Formula; System; Theory; Remark; log10 of the uptake rate ratio of Ru(0001) to Si₃N₄ at 150 °C; log10 of the uptake rate ratio of Ru(0001) to Si₃N₄ at 250 °C; log10 of the uptake rate ratio of Ru(0001) to Si₃N₄ at 350 °C
bare Ru(0001) vs. amorphous Si₃N₄ (4.3 nm⁻² NH₂, 4.3 nm⁻² NH); "initial uptake of bis(ethylcyclopentadienyl)ruthenium after the inhibitor methoxytrimethylsilane (100 Pa; a layer with a one-molecule gap in each cell wherever it stays), precursor at 10 Pa"; transition-state theory on r2SCAN+rVV10 (no better than guessing on published processes); "this method missed its lab check on sticking probabilities; first steps on ideal surfaces, not a film's selectivity; one patch of a glass that a learned potential made; the slab has a lower form; this approach missed its lab check on selectivity; uptake on Ru(0001) is rough; uptake on Si3N4 is rough"; 24.0; 19.7; 16.5